We ran a mean-field microkinetic model on RPBE//rev-vdW-DF2 (worse than guessing on published processes) on thermal ALD of Ru on Ru(10-15) using Ru(p-cymene)(CHD) and O3 (doses: 10 Pa for 2 s then 100 Pa for 10 s, with 5 s purges, chd: 1,3-cyclohexadiene, cymene: p-cymene) (remark: this model missed its lab check; every site acts as a step edge in the model; the precursor already loosens a ligand as it lands; the model has no sink for the precursor's carbon, so any that stays limits growth; saturation is unsure, as dense layers rebuild the surface; no growth of Ru, with solid RuO2 favoured; that may be false, as this functional puts deposition too far uphill; the lack of growth may be false, as a ligand can't leave in the model) and found that its net growth per cycle (GPC) of Ru at 100 °C is 0.00 atoms/nm².